First-principles data

crystal, symmetry, system, theory, remark, result
InCo2AsP, Fmm2, -, DFT (PBEsol), -, density of states within about 0.2 eV of the Fermi level 0.664 states/eV per atom
Ru5Ge, Cmmm, -, optPBE-vdW, -, density of states within about 0.2 eV of the Fermi level 1.074 states/eV per atom
VCoNi2Si8, R-3m, at a pressure of 6 GPa, DFT (PBEsol), -, density of states within about 0.4 eV of the Fermi level 0.315 states/eV per atom
AgAu2CuIn2, P3m1, -, DFT (PBEsol), -, density of states within about 0.2 eV of the Fermi level 0.258 states/eV per atom
TaPt4S7Se3, P3m1, -, rev-vdW-DF2, -, volume 19.6 Å³/atom
Mg2CoAl, P63/mmc, -, PET-OMat-S (machine-learned potential), -, bulk modulus 71 GPa
HfFeBC, P4/nmm, -, HSE06 hybrid DFT, not the ground state, net moment 0.43 μB/atom
BaPbSn2O6, Amm2, -, PBEsol+U, -, calculated band gap 0.87 eV
Ca5Ir3S12, P-62m, +1.6% axial strain along [1-100] at fixed cross-section, DFT (PBEsol), -, "density of states within about 0.4 eV of the Fermi level 0.620 states/eV per atom; energy relative to the unstrained cell 1.225 meV/atom; uniaxial stress, positive in tension 1.050 GPa"
C8H10, Pbca, -, HSE06+D3, without LO-TO splitting, top optical phonon 3441 cm-1
CsSrBi, P4/nmm, -, r2SCAN meta-GGA, -, hole mass (harmonic mean over directions) 1.062 m_e; median energy of the optical transitions 3.421 eV
KN3, R-3m, -, DFT (PBEsol), -, mean electron mass 1.09 m_e
K2PbCl4, C2/m, ε_biax = +0.8% in the (001) plane, HSE06 hybrid DFT, -, longest distance from Cl to its first shell of neighbours 3.309 Å; strain normal to the (001) plane -0.573 %
Sn2SeO5, P-421c, -, SevenNet-0 (machine-learned potential), -, volume 19.1 Å³/atom
Ru2MoNiAl4, P4mm, -, HSE06 hybrid DFT, -, density of states within about 0.2 eV of the Fermi level 0.370 states/eV per atom
Cr2GaC MAX phase, P63/mmc, -3% biaxial strain in the (0001) plane, DFT-LDA, -, density of states within about 0.2 eV of the Fermi level 0.741 states/eV per atom
Cu4Al, R-3m, strained +5.4% in shear between [0001] and [11-20], EAM (force field), -, energy relative to the unstrained cell 5.583 meV/atom; shear stress 2.659 GPa
Ti8AgPdZn2, I4/mmm, [001] axis strained uniaxially by +1%, HSE06 hybrid DFT, -, calculated band gap 0.00 eV
Mo2V2S3Te5, P3m1, -, r2SCAN meta-GGA, -, density of states within about 0.4 eV of the Fermi level 0.226 states/eV per atom; spin polarisation near the Fermi level 3.44 %; largest spin moment on one atom 1.128 μB
In3AlO6, Cmc21, -, DFT (PBEsol), doubtful, mean electronic relative permittivity 4.898; long-wavelength refractive index (mean over directions) 2.213
Au2SnBi, P-6m2, -, PET-OMat-S (machine-learned potential), -, shear modulus (Hill average) 10.65 GPa; Young's modulus (Hill average) 30.31 GPa; energy relative to the Cm structure 11.52 meV/atom; Poisson's ratio (Hill average) 0.422; longitudinal speed of sound in a polycrystal 2.586 km/s; transverse speed of sound in a polycrystal 0.948 km/s
CaCu5As4, P-3m1, -, DFT (PBEsol), -, volume 17.0 Å³/atom
La4ZnAg2Ga, R-3m, "R-3m-ordered, unlike-pair fraction 50%", BEEF-vdW, doubtful: it includes the strain energy of another functional's geometry, energy of formation -0.37 eV/atom
kotulskite (PdTe), P63/mmc, +3.38% shear strain between [1-100] and [0001], HSE06 hybrid DFT, -, density of states within about 0.2 eV of the Fermi level 0.358 states/eV per atom; mean Fermi velocity 7.178 10⁵ m/s